| Formula | Functional | Remark | Result |
|---|---|---|---|
| individual F atom on a defect-free, free-standing trigonal prismatic (1H) WS2 monolayer | rev-vdW-DF2 on r2SCAN+rVV10 geometries | r2SCAN+rVV10 missed the one such barrier measured; the atom probably desorbs more easily than it passes; partly strain, at r2SCAN+rVV10's lattice constant | barrier to cross the sheet from the site where it first adsorbs 3.43 eV |
| lone Mg atom on a substrate-free pristine 1H-WSe2 single layer | rev-vdW-DF2 on r2SCAN+rVV10 geometries | not checked against measurements | activation energy for penetration of the sheet from the site where it lands 4.26 eV |
| one Cu atom on free-standing pristine monolayer h-BN, at 2% biaxial tension | r2SCAN+rVV10 | not checked against measurements | activation energy for penetration of the sheet from the site where it lands 6.14 eV |
| Pd adatom on freestanding pristine 1H-WSe2 monolayer, biaxially stretched by 2% | HSE06+rVV10 on r2SCAN+rVV10 geometries | not checked against measurements | activation energy for penetration of the sheet from the site where it lands 3.11 eV |
| lone Re atom on a substrate-free pristine 1H-MoSe2 single layer | rev-vdW-DF2 on r2SCAN+rVV10 geometries | not checked against measurements; a trap on the path costs more to leave | activation energy for penetration of the sheet from the site where it lands 0.01 eV |
| one Sb atom on free-standing monolayer 1H-MoSe2 with a vacancy of one Mo and three of its Se neighbours (cut from the upper face) | HSE06+rVV10 on r2SCAN+rVV10 geometries | not checked against measurements; leaving the opening costs more | through-sheet diffusion barrier from above, starting at the landing site 1.02 eV; out-of-plane diffusion barrier across the sheet from the bottom side, from the landing site 1.06 eV |
| single Ca adatom on a free-standing pristine 1T-HfSe2 monolayer | r2SCAN+rVV10 | not checked against measurements; may not be converged | activation energy for penetration of the sheet from the site where it lands 4.52 eV |
| one Pd atom on free-standing graphene with a divacancy rebuilt as three pentagons and three heptagons | r2SCAN+rVV10 | not checked against measurements | activation energy for penetration of the sheet from the site where it lands 4.78 eV |
| lone W atom on substrate-free pristine single-layer graphene | rev-vdW-DF2 on r2SCAN+rVV10 geometries | not checked against measurements; assumes that the spin changes freely | activation energy for penetration of the sheet from the site where it lands 5.02 eV |
| one Bi adatom on free-standing graphene containing a V3 triple vacancy | HSE06+rVV10 on r2SCAN+rVV10 geometries | not checked against measurements; leaving the opening costs more | activation energy for penetration of the sheet from the site where it lands 2.61 eV |
| one K atom on free-standing monolayer 1H-WSe2 with a vacancy of one W and all its six Se neighbours | HSE06+rVV10 on r2SCAN+rVV10 geometries | not checked against measurements; the empty opening is metastable; leaving the opening costs more | activation energy for penetration of the sheet from the site where it lands 0.75 eV |
| Ca adatom on free-standing N-doped monovacancy graphene, with the 3 atoms around the C vacancy replaced by N | rev-vdW-DF2 on r2SCAN+rVV10 geometries | not checked against measurements | activation energy for penetration of the sheet from the site where it lands 5.26 eV |
| one Na atom on free-standing pristine monolayer 1T-PtS2 | r2SCAN+rVV10 | not checked against measurements | activation energy for penetration of the sheet from the site where it lands 4.88 eV |
| one Au atom on free-standing pristine monolayer 1H-MoTe2 | HSE06+rVV10 on r2SCAN+rVV10 geometries | not checked against measurements | activation energy for penetration of the sheet from the site where it lands 1.73 eV |
| one Na atom on free-standing graphene with a divacancy whose 4 rim atoms are replaced by O | HSE06+rVV10 on r2SCAN+rVV10 geometries | not checked against measurements | activation energy for penetration of the sheet from the site where it lands 0.95 eV |
| one Pt atom on free-standing monolayer GaSe with one Se vacancy in the upper face | HSE06+rVV10 on r2SCAN+rVV10 geometries | not checked against measurements; the path crosses beside the opening; a trap on the path costs more to leave; from below, a trap on the path costs more to leave | through-sheet diffusion barrier from above, starting at the landing site 3.06 eV; out-of-plane diffusion barrier across the sheet from the bottom side, from the landing site 0.33 eV |
| individual N atom on an unsupported graphene layer without defects | rev-vdW-DF2 on r2SCAN+rVV10 geometries | r2SCAN+rVV10 missed the one such barrier measured; bonds of the sheet break open; the atom probably desorbs more easily than it passes; partly strain, at r2SCAN+rVV10's lattice constant | barrier to cross the sheet from the site where it first adsorbs 4.09 eV |
| Fe single atom + V_S(top) in free-standing 1T-ZrS2 monolayer | rev-vdW-DF2 on r2SCAN+rVV10 geometries | not checked against measurements | through-sheet diffusion barrier from above, starting at the landing site 1.15 eV; out-of-plane diffusion barrier across the sheet from the bottom side, from the landing site 1.99 eV |
| Cr/GaSe monolayer with one upper-face Se monovacancy (one Cr atom, no substrate) | rev-vdW-DF2 on r2SCAN+rVV10 geometries | not checked against measurements; a trap on the path costs more to leave; from below, a trap on the path costs more to leave; the highest hop lies on one face, not in the crossing; leaving the opening costs more | through-sheet diffusion barrier from above, starting at the landing site 1.18 eV; out-of-plane diffusion barrier across the sheet from the bottom side, from the landing site 0.23 eV |
| Co single atom + V_S(top) in free-standing 1H-NbS2 monolayer | rev-vdW-DF2 | not checked against measurements; a trap on the path costs more to leave; assumes that the spin changes freely | through-sheet diffusion barrier from above, starting at the landing site 0.99 eV; out-of-plane diffusion barrier across the sheet from the bottom side, from the landing site 1.62 eV |
| one Cu atom on free-standing monolayer 1H-WSe2 with one W vacancy | RPBE on r2SCAN+rVV10 geometries | not checked against measurements; assumes that the spin changes freely; leaving the opening costs more | through-sheet diffusion barrier from above, starting at the landing site 0.14 eV; out-of-plane diffusion barrier across the sheet from the bottom side, from the landing site 0.14 eV |
| Zr single atom + V_S(top) in free-standing 1H-NbS2 monolayer | rev-vdW-DF2 | not checked against measurements | through-sheet diffusion barrier from above, starting at the landing site 1.83 eV; out-of-plane diffusion barrier across the sheet from the bottom side, from the landing site 2.13 eV |
| Re (single atom) / free-standing 1L h-BN with divacancy | RPBE on r2SCAN+rVV10 geometries | not checked against measurements; assumes that the spin changes freely; leaving the opening costs more | activation energy for penetration of the sheet from the site where it lands 1.04 eV |
| one Mo atom on free-standing pristine monolayer h-BN, at 6% biaxial tension | RPBE on r2SCAN+rVV10 geometries | not checked against measurements; assumes that the spin changes freely | activation energy for penetration of the sheet from the site where it lands 3.42 eV |
| one Mn atom on free-standing monolayer 1H-WSe2 with two neighbouring empty Se columns | RPBE on r2SCAN+rVV10 geometries | not checked against measurements; assumes that the spin changes freely; leaving the opening costs more | activation energy for penetration of the sheet from the site where it lands 1.34 eV; through-sheet diffusion barrier from the deepest site 1.12 eV |
| lone Rh atom on substrate-free pristine single-layer graphene | rev-vdW-DF2 on r2SCAN+rVV10 geometries | not checked against measurements; assumes that the spin changes freely | activation energy for penetration of the sheet from the site where it lands 8.14 eV |
| Co single atom + V_S(top) in free-standing 1T-TiS2 monolayer | rev-vdW-DF2 on r2SCAN+rVV10 geometries | not checked against measurements | through-sheet diffusion barrier from above, starting at the landing site 1.72 eV; out-of-plane diffusion barrier across the sheet from the bottom side, from the landing site 1.98 eV; through-sheet diffusion barrier from the deepest site 2.28 eV |
| one Cr atom on free-standing monolayer 1T-PtSe2 with two Se vacancies, one in each face and as close as they can be | rev-vdW-DF2 on r2SCAN+rVV10 geometries | not checked against measurements; may not be converged; a trap on the path costs more to leave; leaving the opening costs more | activation energy for penetration of the sheet from the site where it lands 0.42 eV |
| one Rh atom on free-standing monolayer 1H-MoSe2 with one Mo vacancy | r2SCAN+rVV10 | not checked against measurements; a trap on the path costs more to leave; leaving the opening costs more | activation energy for penetration of the sheet from the site where it lands 0.32 eV |
| lone K atom on a substrate-free pristine 1H-NbS2 single layer | RPBE on rev-vdW-DF2 geometries | not checked against measurements | activation energy for penetration of the sheet from the site where it lands 7.61 eV |
| one Al atom on a free-standing graphene membrane from which one C atom has been removed | r2SCAN+rVV10 | not checked against measurements; leaving the opening costs more | activation energy for penetration of the sheet from the site where it lands 1.38 eV |
| single Ti atom on freestanding 1H-NbS2 monolayer with an S divacancy formed by removing the top and bottom S atoms of one column | rev-vdW-DF2 | not checked against measurements; a trap on the path costs more to leave | activation energy for penetration of the sheet from the site where it lands 1.79 eV |